Simulation summary

PET-OMAD-S+D3(BJ) (machine-learned potential) run on TiSnPt2S8 (C2/m), -0.8% uniaxial strain along [001] finished: volume per atom = 18.9 A^3/atom
r2SCAN+D3(BJ) run on carbon bisulfide (CS2) (Cmce, no. 64), P = 2 GPa finished: calculated lowest direct band-gap energy E_dir = 2.749 eV
GGA-PBEsol run on CrIr2Te4 (C2/m, no. 12) finished: net spin moment = 0.55 μB per atom
EAM (force field) run on Fe3Ni (P4/mmm) finished: bulk modulus K = 159 GPa